Simulation summary

Q: What does DFT-PBEsol give for a Ca3Mg2Ga4(010) slab (C2/m, #12) (film 9.0 angstroms in thickness)?
A: The γ_surf is 0.84 J m-2.

Task: estimate the BEEF-vdW result for a Zr2ZnC(001) slab (Cmcm, #63) (film 9.1 angstroms in thickness) (remark: doubtful: it includes the strain energy of another functional's geometry).
Answer: γ_surf 1.64 J m-2

Q: What does vdW-DF-C09 give for a Hf3Co2Au3(10-10) slab (P-62m, #189) (film 18.0 angstroms in thickness) (remark: doubtful: it includes the strain energy of another functional's geometry)?
A: The γ_surf is 2.88 J m-2.

Q: What does DFT (LDA) give for a LaZn2In(001) slab (Pmma, #51) (film 15.3 angstroms in thickness) (remark: doubtful: it includes the strain energy of another functional's geometry)?
A: The γ_surf is 0.78 J m-2.

Q: What does DFT-r2SCAN give for a PdTl2F6(10-11) slab (P-3m1, #164) (film 10.4 angstroms in thickness)?
A: The γ_surf is 0.18 J m-2.

Task: estimate the DFT-r2SCAN result for a CdGaNO(010) slab (Pca21, #29) (film 13.8 angstroms in thickness).
Answer: γ_surf 1.02 J m-2

Q: What does DFT-r2SCAN give for a TaCrN(10-10) slab (P31m, #157) (film 8.7 angstroms in thickness) (remark: doubtful)?
A: The γ_surf is 2.06 J m-2.

Q: What does r2SCAN+SOC give for a V4Pd5(001) slab (I4/mmm, #139) (film 7.4 angstroms in thickness) (remark: doubtful: it includes the strain energy of another functional's geometry)?
A: The γ_surf is 1.97 J m-2.